Computed values

* dissociative (e,2e) reaction of gas-phase AlCl2(OSiH3) leading to neutral AlCl2 and structurally rearranged SiH3O⁺: CCSD(T)//ωB97X-D3(BJ) (remark: not checked against measurements) thermodynamic energy threshold E_thr at 0 K 11.96 eV